DFT results

| Compound | Symmetry | System | Theory | Remark | Result |
|---|---|---|---|---|---|
| amorphous hydrogenated silicon nitride (SiN:H) with 20 atomic percent hydrogen (simulation cell Si44N62H26) | - | reaction Si-N + H2S → Si-SH + H-N of one molecule with one Si-N bond, a single 1.77 Å bond taken as typical, Si under attack has 1 Si–H and 3 Si–N bonds, leaving N bridges 3 Si with angles of 106° and 126° to the attacked bond | r2SCAN on r2SCAN+rVV10 geometries | the same calculation in r2SCAN+rVV10 missed its lab check on reaction energies; the glass is a bond-switching model; other bonds change too | reaction energy (from the free gas and the empty glass, negative if favourable) 2.42 eV |
| gas-phase reaction ZnH(OiPr) → ZnH(OH) + propene | - | - | ωB97M-V//PBE0-D3(BJ) | not checked against measurements | reaction enthalpy at 298 K 54.0 kJ/mol; Gibbs energy of reaction at 298 K and 1 bar 4 kJ/mol; Gibbs energy of reaction at 500 K and 1 bar -31 kJ/mol; Gibbs energy of reaction at 700 K and 1 bar -66 kJ/mol |
| Mo | Im-3m | interstitial O at the ⟨100⟩ edge dislocation, dislocation with b = ⟨100⟩ lying along ⟨011⟩ in the (011) slip plane, defect–image distance 8.9 Å along the line | r2SCAN on PBEsol geometries | this method missed its lab check in other metals | binding energy to the dislocation (positive if they attract) 3.35 eV |
| the aqueous conversion of [Hf(H3SiO4)2(OH)2(H2O)2] (octahedral, singlet, ligand bound by 2 O, protonated at O ×6) to [Hf(H3SiO4)2(OH)2(H2O)] (trigonal bipyramidal, singlet, ligand bound by 2 O, protonated at O ×6) | - | balanced by liquid water; ligand, in any protonation state: silicate | PBE0-D3(BJ)/SMD//B3LYP-D4 with no outer waters | not checked against measurements | standard Gibbs energy change at 25 °C 16.4 kJ/mol |
| hydroxylated wurtzite ZnO(0001) (5.6 bridging OH nm⁻²) | - | reaction O-H* + SnBr4 → O-SnBr3* + HBr (first ligand exchange), surface cell area 1.08 nm² | rev-vdW-DF2//r2SCAN+rVV10 | r2SCAN+rVV10 missed its lab check on barriers; a higher saddle may lie on the way; the polar slab has an unscreened field; the saddle covers only a later part of the step; the saddle may be that of another motion | activation barrier (from the adsorbed state) 2.09 eV; transition-state energy (relative to the separated reactants) -0.38 eV; reverse barrier (from the adsorbed products) 0.04 eV; overall barrier (largest rise from any state to a later one, desorption included) 2.41 eV |
| Mo(N(CH3)2)(NH2) adsorbed on Mo/N-terminated β-Mo2N(001) | - | - | RPBE//rev-vdW-DF2 | the same calculation in rev-vdW-DF2 missed its lab check | formation energy (against Mo(s), CH4(g), NH3(g) and H2(g)) 2.17 eV |
| SiC | P63mc | Sc on Si's site at the single Shockley stacking fault (3,1) on (0001), 4H polytype, Zhdanov notation read towards the Si face, charge state -1, referenced to its bulk cubic site on the lower-energy side of the polar fault | PBEsol on rescaled r2SCAN geometries (VASP) | not checked against measurements; uncertain by about 0.005 eV from the potential step across the fault | site energy (0.9 Å from the fault's middle towards the anion face, in cubic stacking) 0.189 eV; site energy (1.6 Å from the fault's middle towards the cation face, in hexagonal stacking) 0.133 eV; site energy (4.1 Å from the fault's middle towards the cation face, in hexagonal stacking) -0.041 eV |
| α-cristobalite SiO2(101) with 4.9 single silanols per nm² | - | etch step (*O)3Si(OH) + HF(g) + MeOH(g) → (*O)3SiF + CH3OH(g) + H2O(g) (HF replacing OH, with MeOH as the proton's relay), 1.63 nm² cell | ωB97M-V//r2SCAN+rVV10 | not checked against measurements | co-adsorption energy of both molecules before reaction (negative if bound) -1.32 eV; reaction energy (from the separated reactants to the separated products) -0.31 eV; reaction energy (from the separated reactants to the adsorbed products, before desorption) -1.34 eV; desorption energy of both gaseous products 1.03 eV |
| TiSi | Pnma | O trapped at a vacancy of Ti, 1 Si and 2 Ti around O, counting Ti vacancy formation relative to pure Ti, O supplied by H2O with loss of H2 | r2SCAN+rVV10 on rescaled r2SCAN geometries | not checked against measurements | solution energy (without zero-point energy) 3.56 eV; solution energy (with zero-point energy from r2SCAN) 3.33 eV |
| (2×2)-O_hcp/Ru(0001) at θ_O = 0.25 | - | surface Ru atom (bonded to 9 Ru, and to O of the adsorbate; 1.2 Å below the adsorbate-free surface's top heavy atom) beside the adsorbed product of the step H2O → OH* + H* (H2O dissociates at a bond to H), θ = 0.99 nm⁻² | r2SCAN+rVV10 | the product may have lower forms | shortest bond length Ru-Ru 2.56 Å; longest bond length Ru-Ru 2.74 Å; bond length Ru-O (to the adsorbate) 2.08 Å |
| Mn_6 cluster on monolayer WSe2 | - | lowest-energy structure found, unreacted with the surface | HSE06+D3(BJ)//r2SCAN+rVV10 | the same calculation in r2SCAN+rVV10 missed its lab check; the program warned about an electronic state; the flat form isn't level | binding energy per atom against isolated adatoms (positive if bound) 0.84 eV; binding energy per atom against free atoms (positive if bound) 1.28 eV; energy to split into adsorbed clusters of 4 and 2 atoms 1.50 eV |
| silicon adatom on the Pd termination of Fe2P-type Pd2Si(10-11) | - | ideal bulk truncation, energetically most favorable termination | r²SCAN | not checked against measurements; the crystal distorts easily, so it may depend on the cell; the path runs obliquely to this direction | magnitude of the saddle's imaginary frequency (along [010]) 1.3 THz |
| Ga in place of one Ir atom 2.2 Å below the stepped Ir(211) surface | - | - | rev-vdW-DF2 | - | height of Ga above the clean surface's top atoms -2.29 Å; displacement of Ga from the lattice site 0.04 Å; distance from Ga to the nearest Ir 2.60 Å; Bader charge of Ga 0.86 e; largest displacement of a host atom 0.07 Å |
| PF2 adsorbed on Ni/Si-terminated NiSi(010) (axes b < a < c) | - | - | r2SCAN+rVV10//rev-vdW-DF2 | the same calculation in rev-vdW-DF2 missed its lab check | formation energy (against HF(g), PH3(g) and H2(g)) -2.13 eV |
| vitreous AlN | - | reaction Al-N + H2 → Al-H + H-N of one molecule with one Al-N bond, one site picked for a low TS, d(Al–N) = 2.09 Å, CN(attacked Al) = 4 N, CN(leaving N) = 4 Al, ∠Al–N–Al = 107°, 107°, 130° to the bond | r2SCAN+rVV10 | this method missed its lab check on reaction energies; a learned potential made the glass; other bonds change too; the search is unsure in glasses with a metal; the molecule falls apart with no barrier | free energy of reaction (each gas at 1 bar, 25 °C) 0.57 eV; free energy of reaction (each gas at 1 bar, 400 °C) 1.09 eV; free energy of reaction (each gas at 1 bar, 900 °C) 1.79 eV |
| pristine RuAl (110) facet | - | Cl atom (bonded to Ta, and to Ru of the surface; one of 4 alike) of intact adsorbed TaCl5, θ = 1.00 nm⁻² | r2SCAN ΔSCF on r2SCAN+rVV10 geometries | its lab check passed, but had no case like this; at best metastable, as a reacted form is lower | core-level Cl 2p3/2 binding energy (from the Fermi level, calibrated to one measured line) 198.75 eV |